Compound  System  Method  Remark  Quadrupole coupling C_Q of ¹⁷O [MHz]
a-InGaZnO4 cooled at a rate of 270 × 10¹² K/s  O atom (bonded to 3 In and 1 Zn at 2.01 to 2.19 Å), no defects, quench #3  r2SCAN with semicore states  such values missed their lab check; a learned potential made the glass; the sign means little, as η is near 1  -2.54